According to SevenNet-l3i5 (machine-learned potential), Zn<sub>7</sub>S<sub>6</sub>Se (R3m) has an elastic modulus C<sub>44</sub> of 24.67 GPa, a ν<sub>VRH</sub> of 0.317, a polycrystalline longitudinal sound velocity of 5.046 km/s, a polycrystalline transverse sound velocity of 2.611 km/s and a Debye temperature from elastic wave velocities of 316.8 K. At the PET-MAD-S 1.6 (machine-learned potential) level, Ir2ZnSi2 (P-3m1) shows an elastic modulus C<sub>44</sub> of 72.09 GPa. At the PET-OMAD-S (machine-learned potential) level, AlGa<sub>3</sub>P<sub>3</sub>N (R3m) shows an elastic modulus C<sub>44</sub> of 49.20 GPa, a ν<sub>VRH</sub> of 0.263, a Vickers hardness H<sub>V</sub> from an empirical formula of 8.206 GPa, a polycrystalline longitudinal sound velocity of 6.450 km/s, a polycrystalline transverse sound velocity of 3.660 km/s and a Debye temperature from elastic wave velocities of 466.1 K. According to PBE+D3(BJ), LiCa<sub>2</sub>Tl (Fm-3m) has an elastic modulus C<sub>44</sub> of 31.92 GPa, a ν<sub>VRH</sub> of 0.208, a polycrystalline longitudinal sound velocity of 3.639 km/s, a polycrystalline transverse sound velocity of 2.209 km/s and a Debye temperature from elastic wave velocities of 241.4 K. According to MACE-MPA-0 (machine-learned potential), Mg<sub>3</sub>STe<sub>2</sub> (P-3m1) has an elastic modulus C<sub>44</sub> of 29.38 GPa. According to MACE-MPA-0 (machine-learned potential), ZrMoN<sub>2</sub> (R-3m) has an elastic modulus C<sub>44</sub> of 125.5 GPa. According to PET-OMat-S (machine-learned potential), NaLaBiI (P4/mmm) has an elastic modulus C<sub>44</sub> of 9.36 GPa, a ν<sub>VRH</sub> of 0.277, a polycrystalline longitudinal sound velocity of 3.025 km/s, a polycrystalline transverse sound velocity of 1.679 km/s and a Debye temperature from elastic wave velocities of 168.0 K. At the PET-MAD-S 1.6 (machine-learned potential) level, Cd<sub>2</sub>ZnTe<sub>3</sub> (I-4m2) shows an elastic modulus C<sub>44</sub> of 22.03 GPa, a ν<sub>VRH</sub> of 0.323, a polycrystalline longitudinal sound velocity of 3.317 km/s, a polycrystalline transverse sound velocity of 1.696 km/s and a Debye temperature from elastic wave velocities of 176.6 K. According to SevenNet-0 (machine-learned potential), RuCoNiSi6 (I4mm) has an elastic modulus C<sub>44</sub> of 22.50 GPa. According to PET-OMat-S (machine-learned potential), HfMoCN (R3m) has an elastic modulus C<sub>44</sub> of 168.5 GPa, a ν<sub>VRH</sub> of 0.266, a polycrystalline longitudinal sound velocity of 6.493 km/s, a polycrystalline transverse sound velocity of 3.664 km/s and a Debye temperature from elastic wave velocities of 543.1 K. When Ta (Im-3m) is measured, the C44 is 81.8 GPa (single crystal, 298 K). According to RPBE, Ta (Im-3m) has an elastic modulus C<sub>44</sub> of 79.63 GPa. According to PET-OMat-S (machine-learned potential), MnFeNi<sub>6</sub> (P4/mmm) has an elastic modulus C<sub>44</sub> of 133.2 GPa, a ν<sub>VRH</sub> of 0.271, a polycrystalline longitudinal sound velocity of 5.859 km/s, a polycrystalline transverse sound velocity of 3.284 km/s and a Debye temperature from elastic wave velocities of 487.2 K. As measured, ZrN (Fm-3m) has a C44 of 138 GPa (rock salt), a Poisson's ratio of 0.25 and a Debye temperature of 515 K (B1, calorimetric, computed per mole of metal atoms only, low-temperature specific heat). At the WC level, rock-salt ZrN (Fm-3m) shows an elastic modulus C<sub>44</sub> of 126.5 GPa, a ν<sub>VRH</sub> of 0.245, a polycrystalline longitudinal sound velocity of 8.120 km/s, a polycrystalline transverse sound velocity of 4.718 km/s and a Debye temperature from elastic wave velocities of 682.7 K. According to GFN1-xTB (tight binding), In4AlP5 (R3m) has an elastic modulus C<sub>44</sub> of 23.75 GPa, a ν<sub>VRH</sub> of 0.328, a Vickers hardness H<sub>V</sub> from an empirical formula of 3.955 GPa, a polycrystalline longitudinal sound velocity of 4.947 km/s, a polycrystalline transverse sound velocity of 2.501 km/s and a Debye temperature from elastic wave velocities of 283.9 K. According to SevenNet-0 (machine-learned potential), GeSiO4 (I-4) has an elastic modulus C<sub>44</sub> of 23.29 GPa, a ν<sub>VRH</sub> of 0.133, a polycrystalline longitudinal sound velocity of 4.447 km/s, a polycrystalline transverse sound velocity of 2.894 km/s and a Debye temperature from elastic wave velocities of 374.5 K. According to SevenNet-l3i5+D3(BJ) (machine-learned potential), BaSrHf2O6 (Amm2) (remark: doubtful) has an elastic modulus C<sub>44</sub> of 83.21 GPa, a ν<sub>VRH</sub> of 0.249, a polycrystalline longitudinal sound velocity of 6.159 km/s, a polycrystalline transverse sound velocity of 3.561 km/s and a Debye temperature from elastic wave velocities of 484.9 K.